model ruthenium native oxide, disordered RuO2 on Ru(0001), OH density 3.8 per nm², reaction O-H* + CoCp2 → O-Co(C5H5)* + CpH (CoCp2 = bis(cyclopentadienyl)cobalt), 1.57 nm² supercell, gas pressure 10 Pa / transition-state theory on rev-vdW-DF2//r2SCAN+rVV10 (remark: this method missed its lab check on sticking probabilities; crowded by its periodic images; its electronic state is in doubt; one patch of a glass that a learned potential made; the adsorbed molecule is an ion) / log10 of the rate constant of the reaction from the adsorbed state in s⁻¹ (250 °C) -5.4
OH-terminated amorphous Al2O3 (7.2 OH nm⁻²), Mo(CO)6 adsorbed on a full inhibitor layer of octylphosphonic acid (bound by OctPO3H2 → OctPO3H2*; 4.5 per nm²), 1.11 nm² supercell, gas pressure 10 Pa / transition-state theory on rev-vdW-DF2//r2SCAN+rVV10 (remark: not checked against measurements; one patch of a glass that a learned potential made; the reference layer relaxed to a lower form; the slab has a lower form; with estimated vibrations) / log10 of the equilibrium fractional coverage by the intact molecule, ignoring reactions (250 °C) -9.2
bare NiSi(010), in the setting Pnma, whose b is the shortest axis, reaction HfCp(NMe2)3 → C11H22HfN3* + H* (by C-H scission; HfCp(NMe2)3 = (cyclopentadienyl)tris(dimethylamido)hafnium), 1.13 nm² cell, gas at 10 Pa / transition-state theory on rev-vdW-DF2//r2SCAN+rVV10 (remark: this method missed its lab check on sticking probabilities; assumes that the H is carried off; crowded by its periodic images; the slab has a lower form) / log10 of the net rate per site in s⁻¹, ignoring competing reactions (150 °C) -2.4 / log10 of the net rate per site in s⁻¹, ignoring competing reactions (250 °C) -1.2 / log10 of the net rate per site in s⁻¹, ignoring competing reactions (350 °C) -2.2 / log10 of the net rate per site in s⁻¹, ignoring competing reactions (450 °C) -2.8
W (110), bare, reaction MoCp2H2 → C10H11Mo* + H* (by C-H scission; MoCp2H2 = bis(cyclopentadienyl)dihydridomolybdenum) at a full inhibitor layer of butanethiol (bound by BuSH → C4H9S* + ½ H2; 6.1 per nm²), less one molecule per cell,, 1.48 nm² supercell / rev-vdW-DF2//r2SCAN+rVV10 (remark: not checked against measurements; the inhibitors move aside, over an unknown barrier; the reference layer relaxed to a lower form) / reaction energy (from the separated reactants to the adsorbed products) 0.32 eV